Simulation summary

When the recoil ejection of GeCl from the surface of initially bare Ge(100), with buckled dimers (p(2×2)), then modified (added HCl: 0.8 per nm²) (kick along the outward normal to the group GeCl as a whole, which has 3 Ge-Ge bonds to the surface and whose Ge lies 2.04 Å below the highest atom, 1.28 nm² cell at 0 K, one trajectory after a recoil of 6.716 eV) is calculated with r2SCAN molecular dynamics, the out-of-plane translational kinetic energy of the GeCl group at time 165.79 fs is 0.85 eV, the out-of-plane translational kinetic energy of the GeCl group at time 209.79 fs is 0.61 eV and the out-of-plane translational kinetic energy of the GeCl group at time 260.39 fs is 0.46 eV.